copper dialuminide [No. 140], freestanding 0.99 nm thick membrane with (110) surface orientation, made, 9-layer slab, Al-terminated on both sides, outermost Al–Al interlayer spacing 1.35 Å before relaxation, ordered Cl adlayer on the top surface at 4.9 atoms/nm², transport along [001] at 300 K | r2SCAN meta-GGA (remark: not checked against measurements) | conductance per unit width in the ballistic limit 7.16 G₀/nm | ballistic Landauer conductance per cross-sectional area G/A 0.561 ×10¹⁵ S/m² | ratio of ballistic conductance per cross-sectional area to that of the bulk 0.503 | electrical conductivity normalized to the bulk value for the same constant relaxation time 0.306 | ballistic conductance normalized to the clean-film value in the same crystallographic direction 0.615